Calculated properties

| formula | symmetry | system | method | remark | result |
|---|---|---|---|---|---|
| PtClI(CO)2 + HI → PtI2(CO)2 + HCl (gas-phase protonolysis) | - | - | ωB97M-V//ωB97X-D3(BJ) | this method missed its lab check on activation energies | 298 K activation enthalpy for the singlet channel measured from the separated-reactant asymptote 45.6 kJ/mol |
| substitutional Ru_Si at the coincidence-site interface of C54-structure TiSi2(001) with a graphene bilayer | - | 1 solute/0.59 nm², 1:4 surface cells, twisted by 0.1°, graphene strained by -2.8% and -3.4% in plane, shortest axis a and longest c | RPBE+D4 | not checked against measurements; an idealized interface, with no sites tried inside the graphene | energy change on moving the solute from a substitutional site in bulk TiSi2 to the most stable segregation site -2.74 eV |
| barium stannate (BaSnO3) | Pm-3m | cubic perovskite phase, loaded in tension along [111] under uniaxial-stress conditions | HSE06 on r2SCAN geometries | past the first instability in r2SCAN; on a coarse k-mesh that may miss the band edges | band gap at the r2SCAN maximum stress 0.00 eV |
| fluorinated monoclinic ZrO2(-111), with 18.0 F per nm² | - | reaction Zr(CH3COO)4* → Zr vacancy + Zr(CH3COO)4(g) at a top Zr atom (originally bonded to 6 F; already out on the surface, 6.4 Å from its lattice site), in a rebuilt form of the surface, 1.33 nm² cell | ωB97M-V//r2SCAN+rVV10 | not checked against measurements; includes a rearrangement of the surface; the surface has many rebuilt forms, and lower ones may exist; the surface is metastable, as it has a lower form | desorption energy of the etching product 4.63 eV |
| single Ti adatom at a square-microfacet (A-type) step on the Pt(111) surface | - | - | RPBE | - | adatom energy at the step bottom relative to the terrace -1.050 eV |
| Ga-N bond breaking by HCl(aq) in GaN modeled as a GaCl2(H2O)-NHGa(OH)2(H2O) cluster | - | via initial addition of the incoming ligand to the metal, 1 M etchant as a preformed complex, 3 added explicit waters | ωB97M-V/SMD//B3LYP-D4 | this method missed its lab check; includes the metal's uptake of water; the metal may hold too few waters; forms with a further bridge, which can be much lower, were left out | G(reactant complex) − G(separated reactants) at 25 °C -21.3 kJ/mol; relative Gibbs energy of TS1 (Ga-Cl formation, 25 °C, separated reactants taken as zero) 1.5 kJ/mol; relative free energy of the pre-cleavage intermediate carrying a new non-aqua ligand on the metal (25 °C, sum of isolated reactants set to zero) -35.1 kJ/mol; Gibbs energy at 25 °C of the second transition state, where the gallium–nitrogen bond breaks, referenced to infinitely separated reactants 31.0 kJ/mol; ΔG(separated reactants → product complex) at 25 °C -54.6 kJ/mol |
| Ru(0001), with a quarter layer of O in hcp hollows (2×2) | - | Hf atom (bonded to 4 N, and to O of the surface) of intact adsorbed Hf(NEtMe)4, coverage 0.57 per nm² | PBEsol ΔSCF on r2SCAN+rVV10 geometries | its lab check passed, but had no case like this; its calibration, in a metal, may not carry over; less sure for a transition metal in a compound | binding energy of the Hf 4f7/2 photoemission line (zero at the Fermi level, calibrated using one measured line) 15.35 eV |
| monoclinic HfO2(-111) ALD starting surface with 2.3 terminal hydroxyls and 2.3 bridging hydroxyls (OH) per nm² | - | reaction O-H* + O-AlMe(OiPr)* → (O)2Al(OiPr)* + CH4 (later ligand exchange; following O-H* + AlMe2(OiPr) → O-AlMe(OiPr)* + CH4; the grafted Al is bonded to one O and one OH of the surface), 1.31 nm² simulation cell | r2SCAN+rVV10 | not checked against measurements | ΔE to the non-interacting products (reaction energy) 0.88 eV; surface reaction energy excluding product desorption 0.67 eV; product desorption energy 0.21 eV |